Formula  Space group  Functional  Highest infrared-active longitudinal optical mode frequency [cm-1]
KPuP2S7  No. 14  r2SCAN and PBEsol+U  631